Simulation summary

formula & system & method & remark & a-axis length [angstrom] \\
\hline
zinc blende AlN with As on 2.08% of the anion sites & supercell of Al48N47As, σij = 0 for all components & DFT (LDA) & not checked against measurements & 4.367 \\